Calculated properties

r2SCAN predicts that In4Ni4Ba3 [I-43m] has a DOS at the Fermi level of 0.65 per eV per atom.

r2SCAN predicts that Sc2IO6 [P4_2/mnm] has a DOS at the Fermi level of 0.33 per eV per atom.

r2SCAN gives Sn2InMg [P4/mmm] a DOS at the Fermi level of 0.45 per eV per atom.

r2SCAN gives millerite (NiS) [R3m] a DOS at the Fermi level of 0.38 per eV per atom.